Compound; Symmetry; Case; Functional; Remark; Result
Sc₅O₂; #15; C_O, 25% C doping; DFT (LDA); -; density of electronic states g(E) within roughly 0.4 eV on either side of the Fermi level 1.129 states/eV per atom
RhCuSe₄; #10; Zn_Cu, 1/4 substitution; WC; -; density of electronic states g(E) within roughly 0.4 eV on either side of the Fermi level 0.330 states/eV per atom
HfNiAl; P-62m; Au substituting for Ni (6-fold site), 1 in 9; MGGAC; -; density of electronic states g(E) within roughly 0.4 eV on either side of the Fermi level 0.386 states/eV per atom
Ba2Ga3Al; Fmmm; -; DFT-r2SCAN; -; density of electronic states g(E) within roughly 0.4 eV on either side of the Fermi level 0.554 states/eV per atom
Ru2Al3; I4/mmm; Bi-for-Al substitution (next to 6 Al and 8 Ru), 1 in 15; optB88-vdW; -; density of electronic states g(E) within roughly 0.4 eV on either side of the Fermi level 0.250 states/eV per atom
HfTiIrAl8; I4/mmm; -; r2SCAN+D3(BJ)-ATM; -; "density of electronic states g(E) within roughly 0.4 eV on either side of the Fermi level 0.385 states/eV per atom; mixing energy relative to Hf₂IrAl₈ and Ti₂IrAl₈ in the P4/mmm structure 4.805 meV per atom"
delta′-Ti₂N; -; Ta_Ti, 1/20 substitution; DFT-PBEsol; -; density of electronic states g(E) within roughly 0.4 eV on either side of the Fermi level 0.473 states/eV per atom
TaSe₂; #187; W_Ta (site 2 of 3), 1/16 substitution; mBEEF; doubtful: the cells may differ in a second way, such as a distortion that only some of them made, so their differences needn't come from the stated change; density of electronic states g(E) within roughly 0.4 eV on either side of the Fermi level 0.598 states/eV per atom
Ti₂RuNiGe₂; #31; Si_Ge (next to 1 Ni, 3 Ru and 5 Ti), 1/8 substitution; r2SCAN+SOC; -; density of electronic states g(E) within roughly 0.4 eV on either side of the Fermi level 0.630 states/eV per atom
Ta₃W₂Mo; #65; V_W⁰ (site 3 of 3), 36-atom supercell; DFT (LDA); -; density of electronic states g(E) within roughly 0.4 eV on either side of the Fermi level 0.774 states/eV per atom
Ga₃NPSb; #5; Te_Sb, 1/5 substitution; DFT-PBEsol; doubtful: it relaxed to a cell whose proportions differ from the given one's by over 8%; density of electronic states g(E) within roughly 0.4 eV on either side of the Fermi level 0.206 states/eV per atom
Ca₅Ga₃; #69; Ca_Ga⁰ (site 2 of 3), 32-atom supercell; r2SCAN+SOC; doubtful: the average over energy may be far from the value at the Fermi level itself, and can even change the other way; density of electronic states g(E) within roughly 0.4 eV on either side of the Fermi level 0.722 states/eV per atom